Computed values

According to HSE06+BSE, GeTiO4 [Cmmm] (on the lattice of GeSiO4) has an exciton binding energy (lowest direct state) of 0.361 eV and a n(589 nm) with excitonic effects of 2.264.

At the HSE06+BSE level, RbNa2CuO2 [I4mm] shows an exciton binding energy (lowest direct state) of 1.531 eV.